Calculated properties

We ran hybrid DFT (HSE06) on a Mo substitutional on Ta (site 2 of 2) in VTi2Ta3C6 (P-1) (1 of 6 replaced) and found that its ΔE_sub is 1.56 eV.

When the (0 1 0) face of Al4CuRu4Nb (Amm2) (8.4-Å-thick slab) is calculated with DFT-PBEsol, the electron work function is 4.83 eV.

We ran DFT-PBEsol on a Zn substitutional on Ga (site 1 of 2) in Al2Ga3InAs6 (C2) (1 of 12 replaced) (remark: doubtful) and found that its ΔE_sub is 0.66 eV.

We ran DFT-PBEsol on the (1 1 0) face of MnMoTa2 (P4/mmm) (6.6-Å-thick slab) and found that its specific surface energy is 3.06 J/m².